Compound, Symmetry, Method, Remark, net magnetization [μB/atom]
Ti2AlO, P63/mmc, r²SCAN+rVV10, -, 0.00
KHgSbTe3, P21/c, r2SCAN meta-GGA, -, 0.00
scandium(III) selenide, Fddd, r2SCAN meta-GGA, -, 0.00
Na2AgSb, Cmcm, r²SCAN+rVV10, -, 0.00
NaY2SeS2, P63/mmc, r2SCAN meta-GGA, -, 0.00
Ca3SnBr3, Pm-3m, r2SCAN meta-GGA, the magnetic order is undecided, 0.04
bixbyite yttrium(III) oxide, -, r2SCAN meta-GGA, -, 0.00
Mg2Si5O12, I222, r2SCAN meta-GGA, -, 0.00
Ca2CrVO6, P21/c, r²SCANh, -, 0.00
Ni3GaTe2, R3m, r²SCAN+rVV10, -, 0.00
ordered Ga0.2Al0.8As, P21, HSE06 hybrid DFT, -, 0.00
Zr6NbS8, Fm-3m, r2SCAN meta-GGA, the magnetic order is undecided, 0.02
Mg3VO2N2, R-3m, r2SCAN meta-GGA, the magnetic order is undecided, 0.12
lithium-intercalated graphite (LiC6), -, r2SCAN meta-GGA, -, 0.00
tantalum dioxybromide, P4/mmm, r2SCAN meta-GGA, -, 0.00
KBiTe2, R-3m, r²SCAN+rVV10, -, 0.00